First-principles data

- bare (0001)-oriented Ru relative to (0001)-oriented β-Si3N4 with surface group densities of 6.0 nm⁻² for OH and 6.0 nm⁻² for NH, initial uptake of bis(ethylcyclopentadienyl)ruthenium after the inhibitor acetylacetone (enol) (100 Pa; a full layer wherever it stays), 10 Pa precursor partial pressure: transition-state theory on r2SCAN+rVV10 (no better than guessing on published processes) (remark: this method missed its lab check on sticking probabilities; first steps on ideal surfaces, not a film's selectivity; the slab has a lower form; this approach missed its lab check on selectivity; uptake on Ru(0001) is rough) log₁₀ of the uptake selectivity ratio, Ru(0001) over hydroxylated Si3N4, at 150 °C 19.9, log₁₀ of the uptake selectivity ratio, Ru(0001) over hydroxylated Si3N4, at 250 °C 14.8, log₁₀ of the uptake selectivity ratio, Ru(0001) over hydroxylated Si3N4, at 350 °C 11.4